## amorphous indium gallium zinc oxide with an atomic ratio of In:Ga:Zn = 3:1:2, H on metal at an O vacancy holding two H (charge +2)
LAK on r2SCAN geometries results
remark: such values missed their lab check, which had only other elements; a learned potential made the glass; some sites include a lasting rearrangement of the glass
²H nuclear quadrupole coupling constant C_Q (mean absolute value, 7 sites): 0.049 MHz
minimum magnitude of the ²H quadrupolar coupling constant C_Q over 7 sites: 0.029 MHz
²H nuclear quadrupole coupling constant C_Q (absolute value, maximum over 7 sites): 0.072 MHz
1σ spread in the magnitude of C_Q(²H) across 7 sites: 0.016 MHz

## amorphous indium gallium zinc oxide with an atomic ratio of In:Ga:Zn = 3:2:1, H on metal at an O vacancy holding two H (charge 0)
r²SCAN results
remark: such values missed their lab check, which had only other elements; a learned potential made the glass; some sites include a lasting rearrangement of the glass
²H nuclear quadrupole coupling constant C_Q (mean absolute value, 16 sites): 0.072 MHz
minimum magnitude of the ²H quadrupolar coupling constant C_Q over 16 sites: 0.047 MHz
²H nuclear quadrupole coupling constant C_Q (absolute value, maximum over 16 sites): 0.106 MHz
1σ spread in the magnitude of C_Q(²H) across 16 sites: 0.015 MHz
mean magnitude of the nuclear quadrupole coupling constant C_Q of ²H over the 3 sites bonded to 1 Ga and 1 Zn: 0.081 MHz
mean magnitude of the nuclear quadrupole coupling constant C_Q of ²H over the 6 sites bonded to 1 In and 1 Ga: 0.066 MHz